Computed values

crystal & symmetry & system & theory & formation energy per atom [eV atom⁻¹] & lab value \\
\hline
ScIrAs & F-43m & - & DFT (PBE) & -0.8 & - \\
trigonal CsHf$_{2}$N$_{3}$ & P$\bar{3}$m1 & - & r2SCAN meta-GGA & -1.5 & - \\
PdAl & R-3 & - & r2SCAN meta-GGA & -0.9 & PdAl (phase not stated): formation enthalpy -39 kcal/mol, or -0.846 eV/atom (298 K) \\
trigonal lithium yttrium iodide & P31m & - & r2SCAN+rVV10 & -1.4 & - \\
TmNi2Ge2 & I4/mmm & - & DFT (PBEsol) & -0.7 & - \\
cubic EuPtSi & P2$_{1}$3 & - & r2SCAN meta-GGA & -1.1 & - \\
LaRu3Si2 & P6/mmm & - & DFT (PBE) & -0.6 & - \\
tetragonal Mg$_{4}$Cu$_{3}$Sn$_{4}$ & P$\bar{4}$m2 & - & r2SCAN meta-GGA & -0.1 & - \\
cubic PaOs$_{3}$B & Pm$\bar{3}$m & - & r2SCAN meta-GGA & -0.4 & - \\
cubic LiPtIn$_{2}$ & Fm$\bar{3}$m & - & r2SCAN meta-GGA & -0.6 & - \\
AcScO3 & Pnma & - & r2SCAN meta-GGA & -3.8 & - \\
hexagonal AcAl$_{2}$ & P6/mmm & - & r2SCAN meta-GGA & -0.5 & - \\
tetragonal K$_{3}$CoO$_{4}$ & I$\bar{4}$2m & - & r2SCAN+U & -1.3 & - \\
orthorhombic La$_{2}$NiSb & Pnma & - & r2SCAN+rVV10 & -0.9 & - \\
orthorhombic SrSc$_{4}$Si$_{4}$ & Pmmn & - & r2SCAN meta-GGA & -0.7 & - \\
tetragonal lead chloroiodide & P4/nmm & - & r2SCAN+rVV10 & -1.1 & - \\
orthorhombic CsNa$_{2}$BO$_{3}$ & Pmmn & - & r2SCAN meta-GGA & -2.1 & - \\
triclinic Pb$_{7}$PtI$_{16}$ & P$\bar{1}$ & spin-unpolarized & rev-vdW-DF2 & -0.5 & - \\
orthorhombic Mg$_{3}$Pd$_{5}$ & Pbam & - & r2SCAN meta-GGA & -0.6 & - \\
monoclinic WTeSe & C2/m & - & optB86b-vdW & -0.3 & - \\
cubic ScPd$_{3}$H & Pm$\bar{3}$m & - & r2SCAN+rVV10 & -0.7 & - \\
tetragonal CaZrTe & I4/mmm & spin-unpolarized & r2SCAN+rVV10 & -0.9 & - \\
rhombohedral Ba$_{3}$NiPd & R3m & - & r2SCAN+rVV10 & -0.2 & - \\
B2 VTc & - & - & DFT (PBE) & -0.4 & - \\
ramsdellite-type titanium(IV) oxide & - & - & r2SCAN meta-GGA & -3.3 & TiO2 (rutile, P42/mnm): formation enthalpy -945 kJ/mol (298.15 K) \\
tetragonal Ti$_{2}$Rh & I4/mmm & - & r2SCAN meta-GGA & -0.7 & - \\
RhBi2 & P21/c & - & r2SCAN meta-GGA & -0.2 & - \\
rhombohedral PdGe$_{2}$Te$_{4}$ & R$\bar{3}$m & - & r2SCAN meta-GGA & -0.2 & - \\
NaCl-type americium(II) oxide & - & - & r2SCAN meta-GGA & -2.8 & - \\
rhombohedral Ba$_{3}$Cu$_{2}$As$_{2}$F$_{2}$ & R$\bar{3}$m & - & r2SCAN meta-GGA & -2.0 & - \\
monoclinic ZrTiTe$_{6}$ & Pm & - & r2SCAN+rVV10 & -0.7 & - \\
hexagonal strontium digallide & P6/mmm & - & r2SCAN meta-GGA & -0.6 & - \\